Calculations on a single Ir adatom at a B step (with a triangular microfacet) of Ru(0001) with transition-state theory on PBEsol (remark: the same calculation in r2SCAN+rVV10 missed its lab check on barriers) yield a rate per path of descending the step by a hop (25 °C) of 17000 s⁻¹, a rate per path of descending the step by a hop (100 °C) of 700000 s⁻¹, a rate per path of descending the step by a hop (250 °C) of 4.9e+07 s⁻¹ and a rate per path of descending the step by a hop (400 °C) of 5.1e+08 s⁻¹.
Calculations on a cluster of 3 Al atoms on a WSe2 monolayer (most stable of the structures adsorbed flat) with r²SCAN+rVV10 yield a shortest Al-Al distance within the cluster of 2.63 Å, a shortest distance to a surface Se atom of 2.61 Å, a net Bader charge on the cluster of 0.83 e, a net Hirshfeld spin moment on the cluster of 0.7 μB and an adhesion energy against the free cluster frozen in this shape (positive if bound) of 1.10 eV.
With HSE06 ΔSCF on r²SCAN geometries, we obtain for an O atom (neighbours Ga at 1.84 Å (which has 4 O), Zn at 1.95 Å (4 O), In at 2.09 Å (5 O); 2.58 Å from the defect) at an O vacancy holding one H (charge +1; as H on metal; the missing O was bonded to 1 In, 1 Ga and 1 Zn; nearest metals Zn at 2.0 Å, Ga at 2.0 Å, In at 2.5 Å, Ga at 2.7 Å and Ga at 3.1 Å) in am-InGaZnO4 (remark: not checked against measurements; a learned potential made the glass; without the cell's charged background, about 0.2 eV higher per unit of positive charge) a core-level O 1s binding-energy shift (relative to its element's mean in the defect-free film) of 0.46 eV.
With r²SCAN, we obtain for an In atom (bonded to 6 O at 2.06 to 2.29 Å) in amorphous In-Ga-Zn oxide (In:Ga:Zn = 10:1:1) (defect-free, quenched sample 3) (remark: such values missed their lab check, which had only other elements; a learned potential made the glass) a quadrupole coupling C_Q of ¹¹⁵In of 227 MHz and a field-gradient asymmetry η of 0.65.
Calculations on one NH3 molecule in low-density SiO2 glass with r²SCAN+rVV10 (remark: not checked against measurements; the glass is a bond-switching model; in some cells the top is approximate, as no saddle converged, or what the saddle joins is unconfirmed, or a lower path may be missing, or one of the path's saddles is unconfirmed, so the barrier may be too low) yield a barrier to permeation (highest point of the easiest path through the glass, relative to the free gas, median over 5 cells) of -0.17 eV, a barrier to permeation with zero-point energy (highest point of the easiest path through the glass, relative to the free gas, median over 5 cells) of -0.10 eV, a barrier to diffusion (highest point of the easiest path through the glass, relative to the lowest site, median over 5 cells) of 0.65 eV and a barrier to diffusion with zero-point energy (highest point of the easiest path through the glass, relative to the lowest site, median over 5 cells) of 0.55 eV.
Calculations on the bond scission of adsorbed CNH2 that gives CNH* and H* on tungsten (110) with optB88-vdW//rev-vdW-DF2 (remark: the same calculation in rev-vdW-DF2 missed its lab check) yield an activation barrier from the adsorbed reactant of 1.22 eV.
With PBEsol on HSE06 geometries, we obtain for a vacancy of Si next to interstitial H in 4H-SiC in P63mc (4H polytype, charge -1, spin 1, on the hexagonal site of Si, about C3v symmetry, nucleus: Si with 4 C at 1.88 to 1.89 Å, 4.65 Å from the atom with the most spin, mean of 3 alike) (remark: the isotropic part lacks core polarization) an isotropic ²⁹Si hyperfine coupling a of -1.58 MHz and an axial ²⁹Si hyperfine coupling b (A∥ = a + 2b) of -0.31 MHz.
Calculations on an In atom (neighbours O at 2.10, 2.12, 2.20, 2.21, 2.24 and 2.35 Å; nearest metal In at 3.14 Å; 2.74 Å from the defect) at interstitial H (charge +1; as a hydroxyl; nearest metals In at 2.5 Å, Ga at 2.7 Å, In at 2.7 Å, In at 2.9 Å and Ga at 2.9 Å) in amorphous phase of In-Ga-Zn-O with 2:1:2 cation stoichiometry with r²SCAN (remark: not checked against measurements; a learned potential made the glass; without the cell's charged background, about 0.2 eV higher per unit of positive charge; with the core hole its sign may differ) yield an initial-state In 1s binding-energy shift (relative to its element's mean in the defect-free film) of 0.17 eV and an initial-state In 1s binding-energy shift (relative to the same atom without the defect) of 0.34 eV.